r²SCAN+U run on strontium vanadium oxide (SrV4O9) (P4/n) finished: modulus of rigidity (G) = 40 GPa, modulus of elasticity = 96 GPa
r2SCAN run on BaFe2P2 (I4/mmm), no spin finished: modulus of rigidity (G) = 61.1 GPa, modulus of elasticity = 152 GPa
r2SCAN run on Ba4Mg(CN2)4F2 (I-4) finished: modulus of rigidity (G) = 9 GPa, modulus of elasticity = 26 GPa
r²SCAN+rVV10 run on cobalt tantalum telluride (CoTaTe2) (P2_1/c) finished: modulus of rigidity (G) = 20 GPa, modulus of elasticity = 51 GPa
r2SCAN run on MgScO(BO3) (Pmc2_1) finished: modulus of rigidity (G) = 74 GPa, modulus of elasticity = 190 GPa
r2SCAN run on Fe6Ge2Si (P-62m) finished: modulus of rigidity (G) = 68 GPa, modulus of elasticity = 180 GPa
r2SCAN run on CuIn3Sb2Te2 (P-4m2) finished: modulus of rigidity (G) = 22 GPa, modulus of elasticity = 56 GPa
r2SCAN run on Heusler Ni2MnSn (Fm-3m) finished: modulus of rigidity (G) = 47 GPa, modulus of elasticity = 128 GPa
r2SCAN run on In2AlN3 (Cmc21) finished: modulus of rigidity (G) = 77 GPa, modulus of elasticity = 200 GPa
r2SCAN run on yttrium hafnium nitride (Y3HfN4) (Cmmm) finished: modulus of rigidity (G) = 147 GPa, modulus of elasticity = 353 GPa
r²SCAN+rVV10 run on Ca2GaPS5 (Pnma), spin-unpolarized finished: modulus of rigidity (G) = 17.5 GPa, modulus of elasticity = 45.4 GPa
r2SCAN run on β-Li3TaO4 (C2/c) finished: modulus of rigidity (G) = 65 GPa, modulus of elasticity = 161 GPa
r2SCAN run on lithium magnesium aluminum hydride (LiMgAlH6) (R3) finished: modulus of rigidity (G) = 33 GPa, modulus of elasticity = 78 GPa
r2SCAN run on NiSnSb (P21/c) finished: modulus of rigidity (G) = 27 GPa, modulus of elasticity = 74 GPa
r2SCAN run on Ag2GeTeS2 (Cc) finished: modulus of rigidity (G) = 13 GPa, modulus of elasticity = 37 GPa
r2SCAN run on Ba-Mg-Cu compound BaMg2Cu2 (C2/m) finished: modulus of rigidity (G) = 18 GPa, modulus of elasticity = 47 GPa